First-principles data

Within rev-vdW-DF2, the band of the torsion of OH bonded to Si (mixed with the antisymmetric Ru-C stretch of C bonded to O and Ru; one mode per cell) at the reacting site after the step Ru(chd)(CO)3 → Ru(chd)(CO)2* + CO (chd = 1,3-cyclohexadiene) on hydroxylated (101) face of α-cristobalite SiO2 with 4.9 OH nm⁻² present as single silanols (supercell cross-section 1.6 nm²) (remark: not checked against measurements; the product may have lower forms) is found to have an infrared intensity I⊥ (per cell, field perpendicular to the surface plane) of 1.7 km/mol.